- Ag2MgGeSe2Te2 (C2), on the lattice of Ag2CdGeSe2Te2: GW (G0W0@r2SCAN) calculated smallest direct gap 1.021 eV
- LaNi2Y (Pm, monoclinic): HSEsol near-Fermi-level density of states (DOS, window half-width ≈ 0.4 eV) 0.534 states/eV per atom, alloy formation enthalpy from the Cmcm parent compounds LaNi and YNi 5.116 meV atom⁻¹
- LaSbTeY (R3m, rhombohedral): MACE-MPA-0 (machine-learned potential) arithmetic mean of the Voigt and Reuss shear moduli 28.48 GPa, E_VRH 72.82 GPa, elastic stiffness constant C11 91.87 GPa, elastic stiffness constant C12 30.54 GPa, elastic stiffness constant C13 43.06 GPa, elastic stiffness constant C33 75.69 GPa
- Be4OTe3 (P-43m, cubic): r2SCAN0+SOC calculated electronic band gap 1.4 eV
- B2Ba2S5 (P1, triclinic): hybrid DFT (HSE06) calculated electronic band gap 3.7 eV
- Ge2SnTa (P3m1, trigonal): DFT (r2SCAN) V/N 24 A^3/atom
- AgGaZr (P-6m2, hexagonal): PET-OMAD-S (machine-learned potential) B0 108 GPa
- Ca2O3Zn (Cc, monoclinic): r2SCAN+D4 calculated smallest direct gap 3.189 eV
- CS2Y4 (Cmmm, orthorhombic): MS-B86bl near-Fermi-level density of states (DOS, window half-width ≈ 0.2 eV) 0.455 states/eV per atom
- IrSi2Y2 (P4/mbm, tetragonal): DFT (PBEsol) lowest zone-center optical phonon frequency (negative if imaginary) 27.84 cm-1
- As3Cd2CsMg2 (P4mm, tetragonal): DFT (r2SCAN) cell length a 4.505 Å, lattice parameter c 10.84 Å, crystallographic density Dx 4.763 g/cm³, average nearest-neighbor distance ⟨dNN⟩ 2.825 Å
- AgF6GaSn (P3, trigonal), ε_biax = +3% in the (0001) plane: BEEF-vdW E_strained − E_unstrained 5.296 meV atom⁻¹, average of the two in-plane principal stresses (tension taken as positive) 2.060 GPa
- HfNi4Si4Ta (Cmmm, orthorhombic), pressure: 5 GPa: DFT (PBEsol) lowest zone-center optical phonon frequency (negative if imaginary) 97.62 cm-1
- Ni2CuGa (I4/mmm): DFT (PBEsol) B0 193 GPa
- GeMoO2 (R-3m, rhombohedral), uniaxially strained by -2% along [11-20]: hybrid DFT (HSE06) calculated electronic band gap 0.0 eV
- MgO2Zn (P4/mmm, tetragonal), 3/3 SL: PET-OMat-S (machine-learned potential) average κL at 300 K 7.289 W/(m·K), κph(300 K) perpendicular to the c axis 7.519 W/(m·K), lattice thermal conductivity κL along c at 300 K 6.829 W/(m·K), isotopically pure lattice thermal conductivity κ_pure at 300 K, averaged over x, y and z 7.385 W/(m·K)
- Ag3FSe (R3, rhombohedral): r2SCAN+D3(BJ) (remark: doubtful: it includes the strain energy of another functional's geometry) formation energy -0.5 eV/atom
- Li3NbS3Te (R3m, rhombohedral), ε_biax = -2% in the (0001) plane: PBEsol+DMFT calculated electronic band gap 2.3 eV
- AsHgInSe (Cm, monoclinic): HSEsol calculated electronic band gap 0.2 eV
- Al3Co4Ti (I4/mmm, tetragonal): AM05 near-Fermi-level density of states (DOS, window half-width ≈ 0.2 eV) 0.707 states/eV per atom, spin polarisation in the vicinity of the Fermi level 29.86 %, max. atomic spin moment ms 0.207 μB
- BaC2 (C2/c, monoclinic): hybrid DFT (HSE06) calculated smallest direct gap 3.181 eV
- Ba2CdPt2Zn (C2/m, monoclinic): DFT (r2SCAN) crystallographic density Dx 8.494 g/cm³, average nearest-neighbor distance ⟨dNN⟩ 2.858 Å, cell length a 19.80 Å, lattice parameter b 4.516 Å, lattice parameter c 8.065 Å, β (conventional cell) 114.0 deg
- Rh2PdSb (I4/mmm): DFT (PBEsol) elastic stiffness constant C13 198.6 GPa, elastic stiffness constant C33 266.1 GPa, elastic stiffness constant C44 100.3 GPa, isotropically averaged Drude plasma energy 4.966 eV, ab-plane unscreened plasma frequency 4.428 eV, Drude ħω_p (c-axis component) 5.897 eV
- Mo3Nb (P4/mmm, tetragonal): DFT (LDA) V/N 15 A^3/atom